{"compound": "rhombohedral LiLaNI", "space_group": "R3m, #160", "method": "r²SCAN", "theoretical smallest direct gap [eV]": 2.561}
{"compound": "MnTe", "space_group": "F-43m", "system": "on the lattice of MgTe", "method": "HSE06", "mean distance to the nearest neighbour [Å]": 2.799, "mean distance from the Mn site to its 4 nearest neighbours [Å]": 2.799}
{"compound": "MgZn3S2Se2", "space_group": "R3m", "method": "r²SCAN", "volume [Å³ per atom]": 21.9}
{"compound": "triclinic SrPtSe6", "space_group": "P-1, #2", "method": "r²SCAN", "bulk modulus [GPa]": 20}
{"compound": "rhombohedral Y6WO12", "space_group": "R-3, #148", "method": "HSE06", "lowest optical phonon at the zone centre (negative if imaginary) [cm⁻¹]": 112.0}
{"compound": "orthorhombic ordered K0.5Na0.5Mg0.25Zn0.75P", "space_group": "Fmm2, #42", "system": "uniaxially strained by +1% along [100]", "method": "LDA", "energy relative to the unstrained cell [meV/atom]": 0.562, "uniaxial stress, positive in tension [GPa]": 0.881}
{"compound": "cubic InSnSb", "space_group": "F-43m, #216", "system": "lattice parameters set to InSnBi values", "method": "LDA", "lowest optical phonon at the zone centre (negative if imaginary) [cm⁻¹]": 66.61}
{"compound": "trigonal Mg3Cd3Se5Te", "space_group": "P3m1, #156", "system": "uniaxially strained by -0.8% along [0001]", "method": "HSE06", "theoretical smallest direct gap [eV]": 1.408, "energy relative to the unstrained cell [meV/atom]": 0.313, "uniaxial stress, positive in tension [GPa]": -0.435}
{"compound": "B11 TiAu", "space_group": "P4/nmm, #129", "system": "uniaxially strained by +0.8% along [001]", "method": "r²SCAN", "lowest optical phonon at the zone centre (negative if imaginary) [cm⁻¹]": 99.16}
{"compound": "rhombohedral ordered Ga0.4Al0.6P", "space_group": "R3m, #160", "method": "HSE06", "theoretical smallest direct gap [eV]": 2.888}
{"compound": "cubic Co3NiRu4", "space_group": "Im-3m, #229", "method": "r²SCAN", "remark": "without LO-TO splitting", "highest zone-center phonon frequency [cm⁻¹]": 278}
{"compound": "monoclinic ordered GeS0.5Te1.5", "space_group": "Cm, #8", "system": "+1.6% (001) biaxial strain", "method": "rVV10", "remark": "doubtful: it relaxed to a cell whose proportions differ from the given one's by over 8%", "theoretical band gap [eV]": 0.00}
{"compound": "Cd3Hg2Te5", "space_group": "Imm2", "method": "HSE12", "theoretical band gap [eV]": 1.05}
{"compound": "trigonal GeSi5C5Sn", "space_group": "P3m1, #156", "system": "-0.8% (0001) biaxial strain", "method": "r²SCAN", "remark": "without LO-TO splitting", "highest zone-center phonon frequency [cm⁻¹]": 885}
{"compound": "hexagonal ZrPtGa", "space_group": "P63/mmc, #194", "method": "HSE06", "volume [Å³ per atom]": 17.1}
{"compound": "tetragonal Ba3GeSe5", "space_group": "I4/mcm, #140", "method": "PBEsol", "remark": "without LO-TO splitting", "highest zone-center phonon frequency [cm⁻¹]": 296}